Computed values

| compound | symmetry | theory | theoretical least direct gap [eV] |
|---|---|---|---|
| TcCsHCl6 | No. 8 | DFT-HSE06 | 3.06 |